Calculated properties

AlN (space group P63mc) doped with 1.3×10²¹ cm⁻³ C (2.78% of the Al sublattice) (periodic charge-neutral dopants, lattice of the undoped crystal from r2SCAN, site point group m, no spin-orbit coupling) was studied in r²SCAN (remark: not checked against measurements), where its computed mean energy of the majority-spin C p level in the gap (above the valence band edge) equals 2.65 eV, its computed bottom of the majority-spin C p level in the gap (above the valence band edge) equals 2.57 eV, its computed top of the majority-spin C p level in the gap (above the valence band edge) equals 2.69 eV, its filling of the majority-spin C p level in the gap equals 100 % and its share on C of the majority-spin C p level in the gap equals 49 %.
the gas-phase silylation RuCl4 + SiH2Cl2 → Ru(SiHCl2)Cl3 + HCl was studied in transition-state theory with Eckart tunneling on PBE0-D3(BJ)//ωB97X-D3(BJ) (remark: not checked against measurements; a ground state's spin is unsure; part of the path wasn't followed, so the barrier may be higher; needs a change of spin, so may be far slower; a path in another spin may be far faster), where its log10 of the rate constant in cm³ molecule⁻¹ s⁻¹ (100 °C, singlet path, high-pressure limit) equals -24.7, its log10 of the rate constant in cm³ molecule⁻¹ s⁻¹ (200 °C, singlet path, high-pressure limit) equals -22.5, its log10 of the rate constant in cm³ molecule⁻¹ s⁻¹ (300 °C, singlet path, high-pressure limit) equals -21.1 and its log10 of the rate constant in cm³ molecule⁻¹ s⁻¹ (400 °C, singlet path, high-pressure limit) equals -20.0.
the reaction Al(N(CH3)2)* → Al* + N(CH3)2* on Al/Cu-terminated η2-CuAl(001) (axes b < c < a) was studied in harmonic transition-state theory on optB88-vdW//rev-vdW-DF2 (remark: the same calculation in rev-vdW-DF2 missed its lab check on barriers), where its log10 of the forward rate constant in s⁻¹ (200 °C) equals 5.2, its log10 of the forward rate constant in s⁻¹ (300 °C) equals 6.8, its log10 of the forward rate constant in s⁻¹ (400 °C) equals 7.9 and its log10 of the backward rate constant in s⁻¹ (300 °C, per site at unit coverages) equals 8.1.
A Cl atom (in Cl2MoO; bonded to Mo, and to Ti of the surface; Cl-Mo 2.44 Å, Cl-surface Ti 2.58 Å) of reacted MoOCl4 (split into Cl2Mo (on Si and Ti), O (on Si and Ti) and 2 × Cl (on Ti)) on bare C54-TiSi2(001) (coverage 0.64 per nm²) was studied in r2SCAN+rVV10 (remark: the thin slab distorts; the surface is metastable, as it has a lower form; other products may be lower), where its height above the adsorbate-free surface's top heavy atom equals 2.5 Å.
A Ga atom (neighbours O at 1.85, 1.85 and 1.91 Å; nearest metal In at 3.16 Å; 1.86 Å from the defect) with the most spin in its sphere at an O vacancy with one H 2.6 Å away (charge 0; as H on metal; the missing O was bonded to 2 In and 1 Ga; the metals nearest to the vacant site are Ga at 1.9 Å, In at 2.3 Å, In at 2.3 Å, Ga at 3.0 Å and In at 3.4 Å) in amorphous In-Ga oxide (In:Ga = 3:1) was studied in HSE06 on r2SCAN geometries (remark: not checked against measurements; a learned potential made the glass; this method's Ga and In couplings were 30 to 70% too small in two measured radicals; the isotropic part lacks core polarization; this form is never the stable one in HSE06), where its isotropic ⁶⁹Ga hyperfine coupling equals 2197 MHz, its principal ⁶⁹Ga hyperfine value (smallest in size) equals 2123 MHz, its principal ⁶⁹Ga hyperfine value (middle in size) equals 2125 MHz and its principal ⁶⁹Ga hyperfine value (largest in size) equals 2343 MHz.
the reaction NiCp2(g) + 3 Al(N(CH3)2)3(g) → NiAl3(s) + 9 CH3NCH2(g) + 5 C2H2(g) + 9/2 H2(g) was studied in RPBE//rev-vdW-DF2 (remark: this method missed its lab check, putting depositions too far uphill), where its electronic reaction energy equals 17.64 eV, its reaction free energy with each gas at 1 bar (200 °C) equals 4.91 eV, its reaction free energy with each gas at 1 bar (300 °C) equals 2.67 eV and its reaction free energy with each gas at 1 bar (400 °C) equals 0.42 eV.
wurtzite Al0.75Y0.25N(0001) sandwiched between short-circuited Zr-terminated ZrB2(0001) electrodes (8-cation-layer monodomain film, minority cations ordered in zigzag chains, sharp interfaces, AlB2-structure ZrB2 electrodes strained to the film lattice) was studied in r2SCAN+rVV10 (remark: this method missed its lab check; the electrode is strained by up to 5.6%; carriers spilled into the film in r2SCAN+rVV10, so barriers and fields reflect a pinned band edge, not the interface; includes any change in the interface's bonding), where its change in the electron barrier on polarization switching (pointing away from the electrode minus toward it) equals -2.27 eV and its effective screening length equals -0.078 Å.
The F_O–Li_Ga pair in monoclinic Ga2O3 (charge 0, spin 1/2, on the Ga site with 4 O at a mean 1.84 Å and the O site with 3 Ga at a mean 1.91 Å, about C1 symmetry, nucleus: Ga with 6 O at 1.92 to 2.08 Å, 2.02 Å from the atom with the most spin) was studied in HSE06 (remark: the isotropic part lacks core polarization), where its isotropic ⁶⁹Ga hyperfine coupling a equals -55.2 MHz and its axial ⁶⁹Ga hyperfine coupling b (A∥ = a + 2b) equals -0.43 MHz.
Vanadium (V, which isn't a vacancy) on Mg's site in MgZn3Se4 [P-43m] (an ordered alloy) was studied in r²SCAN, where its Bader charge of the V atom (defect charge +1) equals 1.43 e and its Bader charge of the V atom (defect charge 0) equals 1.24 e.
Cu diffusion along the Σ11 (113)[1-10] symmetric tilt grain boundary in fcc Al was studied in PBEsol (remark: the same calculation in r2SCAN missed its lab check), where its segregation energy from its most stable site in bulk Al (negative if bound) equals -0.06 eV.
Within RPBE ΔSCF on r2SCAN+rVV10 geometries, a surface Mo atom (bonded to 10 Mo, and to N and Si of the adsorbate; 0.1 Å above the adsorbate-free surface's top heavy atom; one of 2 alike) beside intact adsorbed SiH2(NEt2)2 on bare (110)-oriented molybdenum surface (surface coverage 0.65 nm⁻²) (remark: its lab check passed, but had no case like this; at best metastable, as a reacted form is lower) is found to have a core-level Mo 3d5/2 binding energy (from the Fermi level, calibrated to one measured line) of 227.82 eV and a core-level Mo 3d5/2 binding-energy shift (relative to the substrate's own line) of -0.08 eV.
Within G0W0@ωB97X-D3(BJ)//ωB97X-D3(BJ), gaseous tfac (name: the neutral radical of the trifluoroacetylacetonato ligand) (remark: not checked against measurements) is found to have a binding energy of occupied level 25 (counted from the highest, with levels of like energy grouped) of 23.9 eV, a binding energy of occupied level 26 (counted from the highest, with levels of like energy grouped) of 24.9 eV, a binding energy of occupied level 27 (counted from the highest, with levels of like energy grouped) of 26.0 eV, a binding energy of occupied level 28 (counted from the highest, with levels of like energy grouped) of 32.8 eV, a binding energy of occupied level 29 (counted from the highest, with levels of like energy grouped) of 33.5 eV and a binding energy of occupied level 30 (counted from the highest, with levels of like energy grouped) of 38.7 eV.